HSE06 hybrid DFT gives a Si dangling bond (backed by two Si and one Ge) near the interface of SiO2 on Si0.75Ge0.25(110) strained to Si (0.9 Å into the Si0.75Ge0.25 from interface 2) (remark: one site in one model; this method failed its lab check on Si and SiC) an E(0/-1) − EV, with EV of Si0.75Ge0.25 of 0.89 eV.